Simulation summary

We ran DFT-PBEsol on tetragonal HfTiVN3 in I4mm, no. 107 (biaxial ε∥ = -1.2%, (001) plane) and found that its out-of-plane strain ε⊥ for the (001) orientation is 0.558 %.

When tetragonal CuAlO2 in I4mm, no. 107 (at 8 gigapascals) is calculated with r2SCAN+D3(BJ), the lattice parameter a is 3.675 Å, the c is 6.575 Å, the mass density is 4.581 g/cm³ and the average nearest-neighbor distance is 1.881 Å. Experiment gives CuAlO2 (delafossite, R-3m) at ambient pressure a density of 5.06 g/cm³.

We ran GFN1-xTB (tight binding) on tetragonal InAlP2 in P-4m2, no. 115 (biaxial ε∥ = +0.8%, (001) plane) and found that its lowest Γ-point phonon frequency excluding acoustic modes (imaginary reported as negative) is 69.36 cm^-1.

We ran rev-vdW-DF2 on monoclinic MnPS3 in C2/m, no. 12 (biaxial ε∥ = +1.6%, (001) plane) and found that its maximum distance from P to its first-shell neighbors is 2.202 Å and its out-of-plane strain ε⊥ for the (001) orientation is -0.598 %.

We ran DFT-PBEsol on 2H-SiC in P63mc, no. 186 (biaxial ε∥ = -1.5%, (10-10) plane) and found that its ΔE vs. the undeformed cell is 8.314 meV per atom and its mean biaxial stress (tension positive) is -8.697 GPa.

When hexagonal NbMo2N3 in P-6m2, no. 187 (biaxial ε∥ = -0.5%, (10-10) plane) is calculated with PET-OMat-S (machine-learned potential), the ΔE vs. the undeformed cell is 0.955 meV per atom and the mean biaxial stress (tension positive) is -3.106 GPa.

We ran DFT-PBE on cubic RhO2 in Fm-3m, no. 225 (remark: doubtful: it includes the strain energy of another functional's geometry) and found that its relative energy (rutile phase = 0) is 308.1 meV per atom.

We ran PET-OMAD-S+D3(BJ) (machine-learned potential) on rhombohedral In2TeSe in R3m, no. 160 and found that its elastic modulus C44 is 12.75 GPa and its Poisson's ratio (Voigt–Reuss–Hill average) is 0.300.